DFT results

CH₂NCH(a) → CH₂N(a) + CH(a) at the Si-terminated TaSi₂(101̄2) surface | rev-vdW-DF2 (remark: this method missed its lab check; the surface itself rearranges; the barrier may be far too high, as the path may not begin at the reactant's lowest pose) | transition-state energy relative to the adsorbed reactant: 1.02 eV
densified amorphous SiO2, one Kr atom, at one cell's bottleneck, in a ring of 9 Si and 9 O atoms, centred 2.16 Å from the nearest atom of the undisturbed glass, closest contact Kr to O 2.62 Å | r2SCAN+rVV10 (remark: the glass is a bond-switching model) | jump distance: 8.4 Å | maximum host-atom displacement between the endpoints of the migration step: 0.8 Å | migration energy Em for that individual jump from its shallower side, computed with coarser settings: 1.25 eV | energy barrier for that single jump from its lower-energy side at coarser settings: 2.74 eV
clean C54 TiSi₂(001) surface, surface Ti atom (bonded to 8 Si, and to O of the adsorbate; level with the adsorbate-free surface's top heavy atom) beside intact adsorbed MeOH, adsorbed at an areal density of 0.64/nm² | r2SCAN+rVV10 (remark: the thin slab distorts; the surface is metastable, as it has a lower form) | length of the shortest titanium–silicon bond: 2.56 Å | maximum bond distance r_max(Ti–Si): 2.93 Å | bond length between surface Ti and adsorbate O: 2.16 Å
free-standing (011) slab of polar orthorhombic (Pca21) ZrO₂ with 6 cation layers, Ps along c, 1 × (F⁻ adsorbed on the + face, F replacing O on the − face) per cell of area 38 Å² | HSE06 on r2SCAN+rVV10 geometries (remark: not checked against measurements) | surface formation energy (mean of both faces, relative to the crystal and free HF and H2O at 0 K): 0.82 J/m^2 | relative energy (references: monoclinic P21/c bulk, free HF and free H₂O, 0 K): 384.9 meV per cation | E_rel of the parent crystal (reference: bulk monoclinic P21/c): 62.7 meV per cation | vacuum-level shift on going from the negatively to the positively polarised face: 2.01 eV
gas-phase reaction Hf(NMe2)2(OH)2 → Hf(NMe2)2(OH) + OH | a collision-limit estimate on CCSD(T)//PBE0-D3(BJ) (remark: not checked against measurements) | common logarithm of an upper bound on the high-pressure-limit rate constant in s⁻¹ at 200 °C: -43.3 | common logarithm of an upper bound on the high-pressure-limit rate constant in s⁻¹ at 300 °C: -32.8 | common logarithm of an upper bound on the high-pressure-limit rate constant in s⁻¹ at 400 °C: -25.4
antipolar orthorhombic (Pbca) ZrO₂ doped with 3.12 cat.% Sr, charge-compensated by oxygen vacancies on 1.56% of the O sites, epitaxially strained to the (111) plane of the polar phase at +3% biaxial strain, in its own lowest-energy orientation, single Zr₃₁SrO₆₃ SQS | r2SCAN+rVV10 (remark: not checked against measurements) | ΔE relative to the polar Pca2_1 film: 5.1 meV per formula unit
gas-phase dissociative electron attachment e⁻ + AlMe2(NEt2) → AlMe(NEt2) + CH3⁻ | PBE0-D3(BJ)//ωB97X-D3(BJ) (remark: not checked against measurements) | Eth (thermochemical, 0 K): 3.50 eV
bare AlAs (110) surface, reaction SiH4(g) → SiH3* + H* (dissociative adsorption; SiH3 goes to the As atom and H to the Al atom) at two bonded surface atoms (bare Al and bare As), 1.36 nm² supercell | RPBE//r2SCAN+rVV10 (remark: not checked against measurements) | initial-state adsorption energy ΔE_ads (negative if energetically favourable): 0.03 eV | ΔE_rxn (separated reactants → product): -0.11 eV
wurtzite ZnO containing 33.3 at.% magnesium relative to total cations, (0001)-oriented film at +1% epitaxial strain, biaxial, one Zn₃₂Mg₁₆O₄₈ special quasirandom structure, uniform switching through the hexagonal layered (h-BN-type) phase | HSE06 on r2SCAN+rVV10 geometries | calculated VBM–CBM gap (at the transition state): 3.74 eV
otherwise saturated H/Si(110) surface, reaction SiCl3* + H* → SiCl2* + HCl(g) (elimination from an adsorbed fragment; the group's Cl leaves with the other site's H, and its Si atom bonds to that site) at two bonded surface atoms (Ge-SiCl3 and Ge-H), 1.25 nm² supercell | transition-state theory on HSE06-D3(BJ)//r2SCAN+rVV10 (remark: not checked against measurements; the saddle may be that of another motion) | log₁₀ k at 400 °C (barrier crossing, k in s⁻¹): -4.9 | log₁₀ k at 600 °C (barrier crossing, k in s⁻¹): -0.5 | log₁₀ k at 800 °C (barrier crossing, k in s⁻¹): 2.3 | log₁₀ k at 1000 °C (barrier crossing, k in s⁻¹): 4.2
β-phase ZrF₄(100), reaction ZrI2* + 2 F* → Zr vacancy + ZrF2I2(g) at a top Zr atom (originally bonded to 6 F), 1.54 nm² surface cell | HSE06-D3(BJ)//r2SCAN+rVV10 (remark: not checked against measurements) | E_des of the etch product: 3.08 eV
cubic SrTiO₃, As interstitial, chemical potentials referenced to the elemental phases | rev-vdW-DF2 with HSE06 band edges (remark: a lower state may be missing; not checked against measurements) | E_form (EF at midgap): 3.17 eV | preferred defect charge q with the electron chemical potential at mid-gap: 3 e
rutile GeO2 [P42/mnm], In on Ge's site, charge -1, no free-carrier scattering, 1e20 defects/cm³ | HSE06 (partly with r2SCAN force constants) + T-matrix and Boltzmann transport (remark: the same calculation in r2SCAN missed its lab check on dopants that give free carriers; the defect's scattering is probably a little low) | mean defect-induced phonon scattering rate at 1.5 THz: 0.34 ns⁻¹ | mean defect-induced phonon scattering rate at 2 THz: 1.3 ns⁻¹ | mean defect-induced phonon scattering rate at 3 THz: 41 ns⁻¹ | mean defect-induced phonon scattering rate at 4 THz: 86 ns⁻¹ | mean defect-induced phonon scattering rate at 6 THz: 70 ns⁻¹ | mean defect-induced phonon scattering rate at 8 THz: 87 ns⁻¹
Heusler Cu₂HfAl [Fm3̄m] | DFT (PBEsol) (remark: not checked against measurements) | square of the Drude plasma energy, (ħω_p)²: 32.5 eV²
the reaction SiCl3N(C(CH3)(NCH(CH3)2))(CH(CH3)2)* → iPr-amd* + SiCl3* on Co/Si-terminated CoSi(100), iPr-amd: N,N'-diisopropylacetamidinate | harmonic transition-state theory on rev-vdW-DF2 (remark: this method missed its lab check on barriers; only an estimate, as no saddle converged; further bonds break past the saddle) | log10 of the backward rate constant in site⁻¹ s⁻¹ at 300 °C and unit coverages: -12.0 | log10 of the reactive sticking coefficient at 300 °C: -5.5
perovskite SrTiO₃ with 2 Sr replaced by Y and 2 Ti by Al in a supercell of 8 formula units, single quasirandom configuration, fully relaxed at zero pressure | HSE06 on r2SCAN+rVV10 geometries (remark: not checked against measurements) | formation energy relative to 0.75 perovskite SrTiO₃ + 0.25 perovskite YAlO₃: 171.7 meV per formula unit
all-amorphous Al₂O₃-on-Si₃N₄ stack, Si atom (bonded to 3 N at 1.69 to 1.73 Å and 1 O at 1.76 Å; 0.2 Å into the amorphous Si3N4 from the interface) in a stack | PBEsol ΔSCF on HSE06 geometries (remark: atoms' shifts narrowly missed their lab check; one small model of the interface; the frozen core made Si's shifts 12% too large in test molecules) | EB − ⟨EB⟩ for Si 2p (average taken inside the amorphous Si₃N₄): 0.25 eV | Si 2p BE shift due to initial-state effects, relative to the average BE inside the a-Si₃N₄ layer: 0.02 eV | screening contribution to the Si 2p binding energy shift relative to the average in the amorphous Si₃N₄ interior: 0.23 eV
a free-standing (0001) film of 7 cation layers cut from α (corundum, R-3c) Al2O3, indexed on a 4.8 × 4.8 × 13.0 Å cell, 2×2 cell, bare, doped with 1 Y for Al per 78 Å² cell, dopants in the outermost cation layer | r2SCAN on r2SCAN+rVV10 geometries (remark: not checked against measurements) | solution energy (taking up bixbyite Y2O3 and giving off corundum): 0.607 eV per Y | vacuum-level step change ΔΔE_vac (doped minus undoped, dopant side minus opposite side): -1.36 eV
Si(100)(2×1) with two H atoms per dimer (one on each Si), etch step (*Si)2(*SiH)SiF + HF(g) + H2O(g) → (*Si)2SiF2 + *SiH2 + H2O(g) (HF breaking the Si-Si dimer bond, with H2O as the proton's relay; biaxially strained by -2%), 1.14 nm² surface cell | r2SCAN+rVV10 (remark: not checked against measurements) | total adsorption energy of the two co-adsorbed reactants (negative for exothermic adsorption): -0.84 eV | E(separated products) − E(separated reactants): -1.51 eV | ΔE (separated reactants → adsorbed products): -1.74 eV | desorption energy of the gas-phase product: 0.23 eV
beta-Ga₂O₃, C dopant on an O site, 3-fold O site (2 tetrahedral Ga neighbors), q = 0, off-site C configuration, n_def = 1e20 cm⁻³ | r2SCAN + T-matrix and Boltzmann transport (remark: this method missed its lab check) | mean defect-induced phonon scattering rate at 1.5 THz: 0.99 ns⁻¹ | mean defect-induced phonon scattering rate at 2 THz: 4.9 ns⁻¹ | mean defect-induced phonon scattering rate at 3 THz: 15 ns⁻¹ | mean defect-induced phonon scattering rate at 4 THz: 65 ns⁻¹ | mean defect-induced phonon scattering rate at 6 THz: 83 ns⁻¹
SiCl₂(OCH₂CF₃) + Cl channel of gas-phase SiCl₃(OCH₂CF₃) dissociation | ωB97M-V//ωB97X-D3(BJ) (remark: not checked against measurements) | bond strength (BDE, 0 K): 4.85 eV
PCl₃ on θ = 0.25 ML O (hcp hollows, 2×2) on Ru(0001), adsorbed as the whole molecule, 0.99 per square nanometre | r2SCAN+rVV10 (remark: at best metastable, as a reacted form is lower in r2SCAN+rVV10) | shortest adsorbate–surface P–Ru distance: 2.22 Å | largest P-Cl bond length change, adsorbed minus free molecule: 0.004 Å
zinc blende InP [F4̄3m], Ni interstitial, charge-neutral | r2SCAN + T-matrix (remark: not checked against measurements) | frequency of resonant phonon scattering: 1.3 THz
diamond-cubic Ge [Fd3̄m], complex formed by a substitutional N dopant and a H interstitial, ground-state configuration in each charge state | HSE06 hybrid DFT | (0/-1) acceptor level above the valence band: 0.73 eV | linear pressure coefficient of ε(0/-1) − E_VBM: 36 meV/GPa | ∂(E_CBM − ε(0/-1))/∂P: 15 meV/GPa
gaseous MoO2(OH)2⁺, doublet, cation of: dihydroxodioxomolybdenum | ωB97X-D3(BJ) | net Hirshfeld charge on the Mo atom: 1.22 e | lowest Hirshfeld charge on a terminal O atom bonded to the central Mo: -0.16 e | max. Hirshfeld charge per terminal O on central Mo: -0.07 e | Hirshfeld partial charge of each hydroxide ligand: 0.01 e | Hirshfeld spin population on the Mo atom: -0.07 | min. Hirshfeld spin pop. per terminal O on central Mo: 0.18
low-density a-InGaZnO₄ (ρ = 5.53 g/cm³), In atom (bonded to 6 O at 2.09 to 2.43 Å), quenched, defect-free, sample ID 4 | r2SCAN meta-GGA (remark: such values missed their lab check, which had only other elements; a learned potential made the glass) | ¹¹⁵In quadrupolar coupling constant C_Q: 223 MHz | electric field gradient asymmetry parameter: 0.69
Al [Fm3̄m], (111) cleavage through a layer of substitutional Sb on Al sites, 3.63 Sb atoms/nm² (1 per 4 primitive surface cells), charge-neutral supercell, cleaved between atomic layers 2.30 Å apart | r2SCAN meta-GGA (remark: not checked against measurements) | change in rigid work of separation per Sb atom relative to the pure crystal: -0.90 eV | critical cleavage stress σc for rigid separation: 9.28 GPa | relative change in peak traction with respect to the pure crystal: -31.8 %
the gas-phase ion-pair formation e⁻ + Rh(CO)2 → Rh(CO)⁻ + CO⁺ + e⁻ | PBE0-D3(BJ)//ωB97X-D3(BJ) (remark: not checked against measurements) | Eth (thermochemical, 0 K): 14.46 eV
hydroxylated wurtzite ZnO(0001), with 5.6 bridging OH per nm², C atom (in C2H3O2; bonded to 2 O and C) of reacted acetic acid (split into C2H3O2 (on Zn) and H (on O)), coverage 0.92 per nm² | r2SCAN on r2SCAN+rVV10 geometries (remark: the slab has an unscreened polarization field; other products may be lower; less sure, as electrons probably drifted into a level that the hole pulls down) | atoms-in-molecules (AIM) charge on C with the core vacancy present and its charge counted: 0.45 e | core-hole-induced increase in the adsorbate's Bader electron count (overestimates CT): 0.37
an O vacancy in amorphous In-Zn oxide (In:Zn = 1:1), 162-atom sample no. 2 | r2SCAN + transition-state theory (remark: a learned potential made the glass; not checked against measurements) | Ea of defect diffusion in charge state +2, 100–400 °C: 1.31 eV | log10 of the frequency factor D0 for diffusion in cm²/s, charge +2, 100–400 °C: -2.6
the gas-phase dissociative ionization e⁻ + H2O → OH⁺ + H + 2 e⁻ | PBE0-D3(BJ)//ωB97X-D3(BJ) (remark: not checked against measurements) | Eth (thermochemical, 0 K): 17.83 eV
gaseous Al(OiPr)2⁻, singlet, anion of: diisopropoxoaluminium | ωB97X-D3(BJ) | distance from the Al centre to the nearest ligand O atom: 1.786 Å | largest Al–O separation between centre and ligand: 1.808 Å | bond angle ∠(O–Al–O): 98 degrees